Computed values

N12 run on Sr2Zn2As3 [C2/m], -3.6% biaxial strain in the (001) plane, other dimensions held finished: energy relative to the unstrained cell = 27.70 meV/atom, mean in-plane stress, positive in tension = -5.510 GPa
Stillinger-Weber (force field) run on Cd3S2Te [Cm, #8], +4.5% equibiaxial strain in (001), other strain components zero finished: energy relative to the unstrained cell = 42.09 meV/atom, mean in-plane stress, positive in tension = 5.041 GPa